crystal & space group & system & method & remark & result \\
\hline
tetragonal Ti$_2$TaFe & I4/mmm & - & PET-OMat-S (machine-learned potential) & - & G$_{VRH}$ 57.05 GPa; Hill Young's modulus E$_H$ 151.9 GPa; elastic stiffness c11 212.5 GPa; elastic stiffness c12 133.4 GPa; elastic stiffness c13 110.0 GPa; elastic stiffness c33 215.6 GPa \\
Cs2KMoCl6 & Fm-3m & - & DFT-HSE06 & - & G$_{VRH}$ 8.42 GPa; Hill Young's modulus E$_H$ 21.91 GPa; elastic stiffness c11 41.83 GPa; elastic stiffness c12 6.56 GPa; elastic stiffness c44 4.88 GPa; max. atomic spin moment m$_s$ 2.535 μ_B \\
IrNi2Cu2Al5 & P4mm & - & PET-OMat-S (machine-learned potential) & - & G$_{VRH}$ 59.03 GPa; Hill Young's modulus E$_H$ 156.7 GPa; elastic stiffness c11 196.8 GPa; elastic stiffness c12 122.2 GPa; elastic stiffness c13 136.4 GPa; elastic stiffness c33 175.7 GPa \\
tetragonal MnFeCoNi$_9$ & P4mm & - & PET-OMat-S (machine-learned potential) & - & G$_{VRH}$ 92.55 GPa; Hill Young's modulus E$_H$ 236.0 GPa; elastic stiffness c11 248.3 GPa; elastic stiffness c12 137.5 GPa; elastic stiffness c13 138.4 GPa; elastic stiffness c33 248.1 GPa \\
trigonal CaSn$_2$S$_3$ & P-3m1 & - & DFT-PBEsol & - & G$_{VRH}$ 33.68 GPa; Hill Young's modulus E$_H$ 85.50 GPa; elastic stiffness c11 102.1 GPa; elastic stiffness c12 33.34 GPa; elastic stiffness c13 47.78 GPa \\
hexagonal AlSe (aluminum monoselenide) & P6$_3$mc & on the lattice of GaSe & rVV10 & - & G$_{VRH}$ 19.05 GPa; Hill Young's modulus E$_H$ 48.18 GPa; elastic stiffness c11 85.64 GPa; elastic stiffness c12 24.38 GPa; elastic stiffness c13 14.19 GPa \\
cubic MoCr$_4$In & F-43m & - & PET-OMat-S (machine-learned potential) & - & G$_{VRH}$ 90.28 GPa; Hill Young's modulus E$_H$ 236.2 GPa; elastic stiffness c11 312.0 GPa; elastic stiffness c12 151.3 GPa; elastic stiffness c44 97.62 GPa; Voigt-Reuss-Hill Poisson ratio ν$_{VRH}$ 0.308 \\
IrMn8 & I4/mmm & on the lattice of IrNi8 & SevenNet-l3i5 (machine-learned potential) & - & G$_{VRH}$ 86.36 GPa; Hill Young's modulus E$_H$ 238.7 GPa; elastic stiffness c11 494.0 GPa; elastic stiffness c12 168.4 GPa; elastic stiffness c13 323.5 GPa; elastic stiffness c33 465.9 GPa \\
trigonal MgHg$_3$Se$_3$Te & P3m1 & - & PET-OMAD-S+D3(BJ) (machine-learned potential) & - & G$_{VRH}$ 10.55 GPa; Hill Young's modulus E$_H$ 29.57 GPa; elastic stiffness c11 64.62 GPa; elastic stiffness c12 47.88 GPa; elastic stiffness c13 37.66 GPa; elastic stiffness c33 76.20 GPa \\
tetragonal Ti$_2$FeIr$_2$PdAl$_2$ & P-4m2 & - & PET-OMat-S (machine-learned potential) & - & G$_{VRH}$ 58.61 GPa; Hill Young's modulus E$_H$ 160.0 GPa; elastic stiffness c11 289.4 GPa; elastic stiffness c12 106.9 GPa; elastic stiffness c13 192.5 GPa; elastic stiffness c33 220.6 GPa \\
hexagonal ScNi$_3$Si$_2$ & P6/mmm & - & MACE-MPA-0 (machine-learned potential) & - & G$_{VRH}$ 94.45 GPa; Hill Young's modulus E$_H$ 232.8 GPa; elastic stiffness c11 258.1 GPa; elastic stiffness c12 67.55 GPa; elastic stiffness c13 92.08 GPa; elastic stiffness c33 291.6 GPa \\
tetragonal NbCo$_2$Al$_3$ & P4/mmm & - & SevenNet-0 (machine-learned potential) & - & G$_{VRH}$ 44.64 GPa; Hill Young's modulus E$_H$ 124.5 GPa; elastic stiffness c11 230.7 GPa; elastic stiffness c12 187.9 GPa; elastic stiffness c13 176.1 GPa; elastic stiffness c33 235.0 GPa \\
rhombohedral SnWS$_4$ & R3m & - & r2SCAN+rVV10 & - & G$_{VRH}$ 28.49 GPa; Hill Young's modulus E$_H$ 71.13 GPa; Voigt-Reuss-Hill Poisson ratio ν$_{VRH}$ 0.248 \\
KLaHf2O6 & P4/mmm & on the lattice of KLaTi2O6 & MACE-MPA-0 (machine-learned potential) & - & G$_{VRH}$ 112.1 GPa; Hill Young's modulus E$_H$ 299.1 GPa; elastic stiffness c11 518.0 GPa; elastic stiffness c12 163.1 GPa; elastic stiffness c13 190.6 GPa; elastic stiffness c33 585.4 GPa \\
tetragonal Mn$_3$FeCo$_4$ & I4/mmm & - & MEAM (force field) & - & G$_{VRH}$ 61.01 GPa; Hill Young's modulus E$_H$ 164.9 GPa; Γ-point frequency of the computational cell's topmost phonon branch 261.1 cm⁻¹; Voigt-Reuss-Hill Poisson ratio ν$_{VRH}$ 0.351; v$_L$ (polycrystal) 5.672 km/s; transverse acoustic velocity v$_T$ in polycrystalline form 2.714 km/s \\
tetragonal Nb$_2$Rh$_2$AlSb & I-42d & on the lattice of Nb2Rh2InSb & DFT-r2SCAN & - & G$_{VRH}$ 67.64 GPa; Hill Young's modulus E$_H$ 174.7 GPa; elastic stiffness c11 220.7 GPa; elastic stiffness c12 101.7 GPa; elastic stiffness c13 99.27 GPa \\
rhombohedral Cd$_2$Hg$_2$Se$_3$Te & R3m & - & PET-OMat-S (machine-learned potential) & - & G$_{VRH}$ 14.03 GPa; Hill Young's modulus E$_H$ 37.68 GPa; Voigt-Reuss-Hill Poisson ratio ν$_{VRH}$ 0.343; v$_L$ (polycrystal) 3.014 km/s; transverse acoustic velocity v$_T$ in polycrystalline form 1.474 km/s; θ$_D$ from the mean sound velocity 155.5 K \\
rhombohedral Al$_2$NP & R3m & - & PET-MAD-S 1.6+D3(BJ) (machine-learned potential) & - & G$_{VRH}$ 68.43 GPa; Hill Young's modulus E$_H$ 173.5 GPa; elastic stiffness c11 209.8 GPa; elastic stiffness c12 61.01 GPa; elastic stiffness c13 74.22 GPa; elastic stiffness c33 300.2 GPa \\
orthorhombic Pt$_6$Pd$_5$Si & Cmmm & - & PET-OMat-S (machine-learned potential) & - & G$_{VRH}$ 31.04 GPa; Hill Young's modulus E$_H$ 88.68 GPa; Voigt-Reuss-Hill Poisson ratio ν$_{VRH}$ 0.429; v$_L$ (polycrystal) 3.964 km/s; transverse acoustic velocity v$_T$ in polycrystalline form 1.401 km/s; θ$_D$ from the mean sound velocity 191.6 K \\
Cr3Ni2 & P4/mmm & - & MEAM (force field) & - & G$_{VRH}$ 95.94 GPa; Hill Young's modulus E$_H$ 247.1 GPa; elastic stiffness c11 261.1 GPa; elastic stiffness c12 165.3 GPa; elastic stiffness c13 156.9 GPa; elastic stiffness c33 268.6 GPa \\
tetragonal ScPb$_2$VO$_6$ & P4/mmm & - & PET-OMat-S (machine-learned potential) & - & G$_{VRH}$ 51.26 GPa; Hill Young's modulus E$_H$ 137.4 GPa; elastic stiffness c11 248.5 GPa; elastic stiffness c12 88.46 GPa; elastic stiffness c13 88.98 GPa; elastic stiffness c33 264.2 GPa \\
Pt4AuNi5 & P4/mmm & - & DFT (LDA) & doubtful & G$_{VRH}$ 93.19 GPa; Hill Young's modulus E$_H$ 248.6 GPa; elastic stiffness c11 406.9 GPa; elastic stiffness c12 178.1 GPa; elastic stiffness c13 204.8 GPa; elastic stiffness c33 282.1 GPa \\
InAlS2 & Cm & - & PET-OMAD-S (machine-learned potential) & - & G$_{VRH}$ 15.35 GPa; Hill Young's modulus E$_H$ 37.95 GPa; Voigt-Reuss-Hill Poisson ratio ν$_{VRH}$ 0.236; v$_L$ (polycrystal) 3.495 km/s; transverse acoustic velocity v$_T$ in polycrystalline form 2.054 km/s; θ$_D$ from the mean sound velocity 236.6 K \\
orthorhombic CaGa & Pnma & - & MACE-MPA-0 (machine-learned potential) & - & G$_{VRH}$ 20.57 GPa; Hill Young's modulus E$_H$ 51.77 GPa; Voigt-Reuss-Hill Poisson ratio ν$_{VRH}$ 0.259; v$_L$ (polycrystal) 4.312 km/s; transverse acoustic velocity v$_T$ in polycrystalline form 2.460 km/s; θ$_D$ from the mean sound velocity 271.9 K \\